Calculations on (cyclopentadienyl)tris(dimethylamido)zirconium adsorbed on a full inhibitor layer of aniline (bound by aniline → C6H6N* + ½ H2; 2.0 per nm²), less one molecule per cell, on bare W(110) surface (simulation cell cross-section 1.48 nm²) with rev-vdW-DF2//r2SCAN+rVV10 (remark: not checked against measurements) yield a molecular adsorption energy (negative if bound) of -1.24 eV.
Calculations on H2 adsorbed on methylated amorphous SiO2 (a model of SiOCH), with 2.8 Si-CH3 and 1.4 OH per nm², carrying the product of O-H* + Ru(cymene)(chd) → O-Ru(cymene)(chd·H)* (simulation cell cross-section 1.45 nm²) with rev-vdW-DF2//r2SCAN+rVV10 (remark: not checked against measurements; one patch of a glass that a learned potential made; the slab may have a lower form) yield a molecular adsorption energy (negative if bound) of -0.08 eV.
With ωB97M-V//r2SCAN+rVV10, we obtain for H2 adsorbed on a full inhibitor layer of methanesulfonic acid (bound by MeSO3H + NH2* → CH3SO3* + NH3; 3.4 per nm²) on non-crystalline Si3N4 with 4.3 surface NH2 and 4.3 surface NH per square nanometer (simulation cell cross-section 1.16 nm²) (remark: r2SCAN+rVV10 missed its lab check on layers' densities and losses; one patch of a glass that a learned potential made; the slab has a lower form) a molecular adsorption energy (negative if bound) of -0.07 eV.
With rev-vdW-DF2//r2SCAN+rVV10, we obtain for bis(ethylcyclopentadienyl)ruthenium adsorbed on a full inhibitor layer of CF3COOH (bound by CF3COOH → C2O2F3* + ½ H2; 6.1 per nm²), less one molecule per cell, on bare Cu(111) surface (simulation cell cross-section 1.48 nm²) (remark: not checked against measurements; the adsorbed precursor is ionized, so this holds only at about one per cell) a molecular adsorption energy (negative if bound) of -0.94 eV.
Calculations on tetrakis(dimethylamido)hafnium adsorbed on a full inhibitor layer of ethanol (bound by EtOH → C2H5O* + ½ H2; 6.7 per nm²) on clean TiN(100) (simulation cell cross-section 1.78 nm²) with r2SCAN+rVV10 (remark: not checked against measurements) yield a molecular adsorption energy (negative if bound) of -0.57 eV.
With rev-vdW-DF2//r2SCAN+rVV10, we obtain for WF6 adsorbed on a-HfO2 with a surface OH coverage of 6.7 per nm² (simulation cell cross-section 1.19 nm²) (remark: not checked against measurements; includes a rearrangement of the surface; one patch of a glass that a learned potential made) a molecular adsorption energy (negative if bound) of -1.96 eV.
Calculations on bis(ethylcyclopentadienyl)ruthenium adsorbed on a full inhibitor layer of butanethiol (bound by BuSH + OH* → C4H9S* + H2O; 3.1 per nm²), less one molecule per cell, on amorphous Ta2O5 with 4.7 OH per nm² (1.27 nm² cell) with optB88-vdW//r2SCAN+rVV10 (remark: not checked against measurements; one patch of a glass that a learned potential made; the slab has a lower form) yield a molecular adsorption energy (negative if bound) of -1.70 eV.
Calculations on MoO2Cl2 adsorbed on a full inhibitor layer of HCOOH (bound by HCOOH + OH* → CHO2* + H2O; 4.5 per nm²), less one molecule per cell, on a-Al2O3 with a surface OH coverage of 7.2 per nm² (simulation cell cross-section 1.11 nm²) with rev-vdW-DF2//r2SCAN+rVV10 (remark: not checked against measurements; one patch of a glass that a learned potential made; the slab has a lower form) yield a molecular adsorption energy (negative if bound) of -0.73 eV.